Task: estimate the r2SCAN result for the (102) surface of MgCd2GeTe4 (I-4).
Answer: surface energy per unit area 0.2 J/m2

Q: What does r2SCAN give for the (001) surface of LiLa2BiO6 (P21/c) (remark: may be polar)?
A: The surface energy per unit area is 1.6 J/m2.

Q: What does r2SCAN give for the (110) surface of ε-FeSi (P213)?
A: The surface energy per unit area is 2.1 J/m2.

Q: What does r2SCAN give for the (211) surface of KNbTeO6 (P41) (remark: may be polar)?
A: The surface energy per unit area is 1.1 J/m2.

Task: estimate the r2SCAN result for the B1 Os1 Re2 Si2 Zr3(111) surface (Amm2, no. 38).
Answer: surface energy per unit area 2.7 J/m2

Task: estimate the r2SCAN+U result for the (10-11) surface of Ba2CdMnO4 (P3121) (another cut).
Answer: surface energy per unit area 0.8 J/m2

Task: estimate the r2SCAN result for the (010) surface of Er6Cu2Al (Immm).
Answer: surface energy per unit area 1.3 J/m2

Q: What does r2SCAN+rVV10 give for the defect chalcopyrite CdAl<sub>2</sub>Te<sub>4</sub>(101) surface (I-4, no. 82)?
A: The surface energy per unit area is 0.6 J/m2.

Task: estimate the r2SCAN result for the Cu1 N8 Zn3 Zr4(111) surface (Cm, no. 8).
Answer: surface energy per unit area 1.3 J/m2

Task: estimate the r2SCAN result for the Ga1 Pd1 Y2(111) surface (P2<sub>1</sub>/m, no. 11).
Answer: surface energy per unit area 1.1 J/m2

Task: estimate the r2SCAN+rVV10 result for the Ag1 Li2 Sb1(100) surface (F-43m, no. 216).
Answer: surface energy per unit area 0.8 J/m2

Q: What does r2SCAN give for the Dy10 O34 Si9 Ti1(31-2) surface (Cm, no. 8) (remark: may be polar)?
A: The surface energy per unit area is 1.4 J/m2.

Task: estimate the r2SCAN+rVV10 result for the Gd3 O1 Zn1(310) surface (Pm-3m, no. 221).
Answer: surface energy per unit area 1.2 J/m2

Q: What does r2SCAN give for the (001) surface of Zr18O4N17 (C2/m)?
A: The surface energy per unit area is 0.2 J/m2.

Q: What does r2SCAN give for the Co3 N4 Si1(010) surface (Pmn2<sub>1</sub>, no. 31)?
A: The surface energy per unit area is 1.4 J/m2.

Task: estimate the PBEsol result for the (2-1-12) surface of Hf3TaWSi3N (P-31m).
Answer: surface energy per unit area 2.4 J/m2

Q: What does r2SCAN+rVV10 give for the Ca1 Hf2 O6 Sr1(010) surface (Pmn2<sub>1</sub>, no. 31)?
A: The surface energy per unit area is 1.6 J/m2.

Task: estimate the r2SCAN result for the Ir8 Na1 O48 Sr15 Ta8(001) surface (P1, no. 1).
Answer: surface energy per unit area 1.4 J/m2

Task: estimate the r2SCAN result for the Ba8 O24 Sb4 Sn3(241) surface (Cmmm, no. 65).
Answer: surface energy per unit area 1.3 J/m2

Q: What does r2SCAN give for the (211) surface of KWO3 (Pn-3) (remark: perhaps lowered by a distortion)?
A: The surface energy per unit area is 0.8 J/m2.

Task: estimate the PBEsol result for the Ba2 Ir5 Pd3 Sc8(001) surface (I4/mmm, no. 139).
Answer: surface energy per unit area 0.2 J/m2

Task: estimate the r2SCAN result for the Na1 Ni2 Si2(104) surface (I4/mmm, no. 139) (no spin).
Answer: surface energy per unit area 1.1 J/m2

Task: estimate the r2SCAN result for the Ag1 O2 Y1(21-30) surface (P6<sub>3</sub>/mmc, no. 194).
Answer: surface energy per unit area 1.0 J/m2

Task: estimate the r2SCAN result for the Al2 Hf2 Ir3 Li1 Ru2 Si1 Zr1(132) surface (Imm2, no. 44) (remark: may be polar).
Answer: surface energy per unit area 2.1 J/m2

Q: What does r2SCAN give for the Cd2 O8 Sn2 Ti1(100) surface (C2/m, no. 12)?
A: The surface energy per unit area is 0.6 J/m2.

Q: What does r2SCAN+rVV10 give for the As4 Ge2 Hf3(111) surface (Pnma, no. 62)?
A: The surface energy per unit area is 1.5 J/m2.

Q: What does r2SCAN give for the (111) surface of NaLi5Cu4Be5Sn4SiS20 (I-4) (remark: may be polar)?
A: The surface energy per unit area is 0.6 J/m2.

Q: What does r2SCAN+rVV10 give for the B2 O4 Ra1(0001) surface (R-3, no. 148)?
A: The surface energy per unit area is 0.6 J/m2.

Task: estimate the r2SCAN+rVV10 result for the Bi1 Na1 Pb2 S4(100) surface (P2/m, no. 10).
Answer: surface energy per unit area 0.5 J/m2

Q: What does r2SCAN give for the Mg22 Sn1 Te24(001) surface (Amm2, no. 38)?
A: The surface energy per unit area is 0.5 J/m2.

Q: What does r2SCAN+rVV10 give for the scheelite-type silver(I) perrhenate(101) surface?
A: The surface energy per unit area is 0.4 J/m2.

Q: What does r2SCAN give for the (001) surface of CsNaGe2O5 (P21/c) (another cut)?
A: The surface energy per unit area is 0.4 J/m2.